Simulation summary

When Bi3Ga3TeSe5 (space group Cm, #8) is calculated with MACE-MPA-0 (machine-learned potential), the shear modulus (Hill average) is 14.90 GPa, the Young's modulus (Hill average) is 38.77 GPa, the highest zone-centre vibration of the computed cell is 128.9 cm⁻¹, the energy of mixing from GaBiTe2 and GaBiSe2 in the R-3m structure is 5.621 meV/atom, the Poisson's ratio (Hill average) is 0.301 and the longitudinal speed of sound in a polycrystal is 2.806 km/s.